- InGaZnO4 (R3m) with Ce on 11.1% of the Ga sites (1.4×10²¹ cm⁻³), crystal with Ga and Zn in separate layers, periodic array of neutral dopants, at the undoped r2SCAN lattice, no spin-orbit coupling: r²SCAN (remark: not checked against measurements; dopant states pin the Fermi level, so the carrier count is an estimate) mean energy of the third-lowest majority-spin Ce f level in the conduction band (above the valence band edge) 4.62 eV, bottom of the third-lowest majority-spin Ce f level in the conduction band (above the valence band edge) 4.61 eV, top of the third-lowest majority-spin Ce f level in the conduction band (above the valence band edge) 4.63 eV, filling of the third-lowest majority-spin Ce f level in the conduction band 0.0 %, share on Ce of the third-lowest majority-spin Ce f level in the conduction band 97 %
- InGaZnO4:Ce (R3m, 25% substitution on the In site, [Ce] = 3.1×10²¹ cm⁻³), crystalline, separate Ga and Zn layers, periodic dopants (q = 0), undoped r2SCAN cell, w/o SOC: r²SCAN (remark: not checked against measurements; dopant states pin the Fermi level, so the carrier count is an estimate) mean energy of the third-lowest majority-spin Ce f level in the conduction band (above the valence band edge) 4.39 eV, bottom of the third-lowest majority-spin Ce f level in the conduction band (above the valence band edge) 4.11 eV, top of the third-lowest majority-spin Ce f level in the conduction band (above the valence band edge) 4.57 eV, filling of the third-lowest majority-spin Ce f level in the conduction band 0.0 %, share on Ce of the third-lowest majority-spin Ce f level in the conduction band 93 %